Within GGA-PBE, PtAgIrAu3 (P4mm) (remark: doubtful: it includes the strain energy of another functional's geometry) is found to have a ΔE_mix vs. P4mm PtAg2Au3 and P4mm PtIr2Au3 of 72.85 meV atom⁻¹.